LaOBr (P4/nmm)
functional: DFT-r2SCAN
heat of formation: -3.3 eV per atom

HoRuSi (101) (Pnma)
functional: DFT-r2SCAN
work function Φ: 3.0 eV

LiGeSbSe3 (P3m1), gap: HSE06, wavelength: 1550, thickness: 500
functional: an independent-particle absorption spectrum (r2SCAN+rVV10, shifted to HSE06's gap)
calculated absorption onset offset E_onset − E_g: 0.21 eV
1550 nm refractive index: 4.40
1550 nm birefringence: 0.288

Mg2ZrO4 (C2/m)
functional: DFT-r2SCAN
net magnetic moment μ: 0.0 μB/atom

Pd3Se8 (R-3)
functional: DFT-r2SCAN
spread of the SC gap Δ(k) over the FS (r2SCAN, incl. any SOC correction): 28 %
clean-limit λ_L (r2SCAN, SOC-corrected where applicable): 87 nm
ξ_0 (clean limit, r2SCAN + any SOC correction): 149 nm
electron–phonon coupling constant times mean square phonon energy (r2SCAN, including any spin–orbit correction): 137 meV²
α²F-weighted log-average phonon energy from r2SCAN, including any correction for SOC: 11.7 meV

GeSi7 (P-43m)
functional: r2SCANh
ε(0): 11

Mg2Al4Si5O18 (Cccm)
functional: DFT-r2SCAN
phonon mean free path at 50% cumulative lattice thermal conductivity at 300 K (BTE, r2SCAN): 77.2 nm
four-phonon contribution to the total scattering rate of heat-carrying phonons at 300 K (BTE, r2SCAN): 8.6 %

Ba3Si6O9N4 (P3)
functional: Boltzmann equation in r2SCAN
wave-like tunneling fraction of the lattice thermal conductivity at 300 K from the Boltzmann transport equation with r2SCAN: 9.57 %
anisotropy factor κ_lat(max)/κ_lat(min) at T = 300 K from the BTE with the r2SCAN meta-GGA: 1.41
minimum principal component of κ_ph(300 K) from the BTE at the r²SCAN level: 2.58 W/m·K
r2SCAN Boltzmann-equation mean phonon linewidth relative to frequency at 300 K: 1.62 %
κ_l,avg at T = 300 K (r²SCAN): 3.28 W/m·K

Pt2Te3 (R-3m)
functional: a sum over the Fermi surface (r2SCAN on LDA's structure, without spin-orbit coupling)
mean free-carrier plasma frequency ω_pl: 3.92 eV
ħω_p (minimum over directions): 2.59 eV
ħω_p (largest principal component): 4.44 eV
plasma frequency along the a axis: 4.44 eV
Drude plasma frequency for E ∥ b: 4.44 eV
plasma frequency for light polarized along c: 2.59 eV

Mg3HfPt4 (Pmma)
functional: DFT-r2SCAN
average volume per atom: 16 Å³/atom

LaAg8Al4 (I4/mmm)
functional: DFT-r2SCAN
ρ_calc: 7.83 g/cm3
ΔE vs. competing phases: -3 meV/atom
cohesion energy: 3.39 eV per atom
DOS(E_F): 0.36 per eV per atom

Ag2Ga2Se3S (C2)
functional: DFT-HSE06
calculated minimum direct band gap: 1.59 eV
ρ_calc: 5.35 g/cm3
ΔE vs. competing phases: 3 meV/atom

calcio-olivine (Ca2SiO4)
functional: fully quasi-harmonic phonons in HSE06 (with r2SCAN's k-mesh correction)
α_V/3 (300 K, full QHA, HSE06): 9.1 10⁻⁶/K
lab value: Ca2SiO4 (β, P21/c): linear thermal expansion coefficient = 14.4 10⁻⁶/K (mean over a temperature range)

PbGeO3 (R-3)
functional: AMSET without the carriers' screening of phonons (r2SCAN's bands fitted to HSE06's, with spin-orbit coupling)
ratio of POP to total scattering rate for electrons in the pristine crystal at T = 900 K: 90 %
ratio of the maximum n-type power factor along the best axis to the worst-axis power factor at the same carrier concentration (AMSET, 900 K): 2.8
peak n-type thermoelectric power factor S²σ at 900 K along the most favorable axis, from AMSET: 7.8 μW/(cm K²)
electrical conductivity at an electron concentration of 10¹⁹ cm⁻³ and 900 K (AMSET): 4 S/cm
electron drift mobility μ computed using AMSET at a carrier density of 10¹⁹ cm⁻³ and 900 K: 2 cm² V⁻¹ s⁻¹

Sr2P2Se6 (100) (P21/c)
functional: r2SCAN+rVV10
E_vac − E_VBM: 5.6 eV

Rb2AgLuF6 (P21/c)
functional: DFT-HSE06
calculated bandgap: 5.1 eV

ZnInAlS4 (R3m)
functional: r2SCAN+rVV10
average volume per atom: 21 Å³/atom

Mg3ZnSe4 (P-43m)
functional: r2SCAN+rVV10
max. principal κ_L (300 K, BTE, r2SCAN): 15.57 W/m·K

Ba3AlAs3 (Cmce)
functional: r2SCAN+rVV10
bulk modulus: 42 GPa

Pu2Mo2C3 (C2/m)
functional: Meep, on r2SCAN
contrast for dense lines and spaces on the mask: 95.1 %
mask's best-focus shift between two pitches: 6.4 nm

Cl (Cmce)
functional: DFT-HSE06
calculated bandgap: 3.7 eV

La6N5 (P-3m1)
functional: r2SCAN+rVV10
net magnetic moment μ: 0.0 μB/atom

TiSiO3 (C2/m)
functional: r2SCAN+U+rVV10
remark: the magnetic order is undecided
largest atom-resolved magnetic moment: 0.69 μ_B
magnetization: 0.00 T

CoNiSi (001) (Pnma)
functional: DFT-r2SCAN
specific surface energy: 2.2 J/m^2